| compound | symmetry | method | remark | formation energy from the elements [eV per atom] |
|---|---|---|---|---|
| Cd5S2Se2Te | I-4m2 | r2SCAN | doubtful: it includes the strain energy of another functional's geometry | -0.7 |
| TiTaNbAl9 | Fmm2 | PET-OMat-S (machine-learned potential) | - | -0.4 |
| Pb2SbNbO6 | Amm2 | PBE | - | -1.7 |
| SnZrSi2O8 | P3m1 | PBE | doubtful: it includes the strain energy of another functional's geometry | -2.3 |
| HfTa3O8 | Cmmm | PBEsol | - | -2.7 |
| WSSe | R3m | PBE+D3(BJ) | - | -0.8 |
| NaCrMnO4 | Pnma | PBE+U | - | -2.1 |
| ordered PtGe0.5Si0.5 | Pmn21 | TPSS | doubtful: it includes the strain energy of another functional's geometry | -0.5 |